DFT results

Mn2AuTe6 (P2_1/c), (100) slab | RPBE | ΔE_H (RPBE): 0.21 eV | RPBE adsorption energy of CO: -0.38 eV | RPBE ΔΔE_ads (H − CO): 0.59 eV
ZrCu2P2 (P-3m1), (01-11) slab, slab: large | RPBE | ΔE_H (RPBE): 0.75 eV | RPBE adsorption energy of CO: -0.50 eV | RPBE ΔΔE_ads (H − CO): 1.24 eV